DFT results

According to DFT (PBEsol), the Hf<sub>2</sub>ZrMoC<sub>4</sub> (010) surface in C2/m (t<sub>film</sub> = 4.9 Å) (remark: doubtful: it includes the strain energy of another functional's geometry) has a surface energy per unit area of 3.53 J m-2.

According to DFT (PBEsol), a neutral v<sub>Mn</sub> center in SrMn<sub>2</sub>As<sub>2</sub> in P-3m1 (30-site supercell, all Δμ = 0 relative to the elemental phases) (remark: not the ground state) has an energy of formation of 0.63 eV.